Calculated properties

compound; space group; case; functional; remark; Voronoi atomic spin population ρ [electrons]
monoclinic HfO2; P21/c; Sn on Hf's site next to Sr on Hf's site, charge -1, spin 1/2, about C1 symmetry, nucleus: Sr with 7 O at 2.27 to 2.52 Å, part of the defect, 4.45 Å from the atom with the most spin; DD-PBE0 on HSE06 geometries; this charge is never the stable one; 0.012
4H-CSi; -; vanadium dopant on a Si site next to interstitial H, 4H polytype, charge -2, spin 1, on the quasi-cubic site of Si, about Cs symmetry, nucleus: Si with 4 C at 1.82 to 1.90 Å, 3.11 Å from the atom with the most spin, mean of 2 alike; DD-PBE0 on HSE06 geometries; -; 0.010